{"formula": "monoclinic Cd₂K₂O₃", "sg": "P2₁/c", "xc": "r2SCAN, of the electrons alone, at long wavelengths", "refractive index": 2.045, "birefringence": 0.084}
{"formula": "ZIF(Zn) functionalized with CH₃ at ligand site 2 and having Br at sites 4 and 5", "xc": "PBE-D3", "refractive index": 1.525, "static permittivity": 2.74, "largest sphere that fits [Å]": 8.74}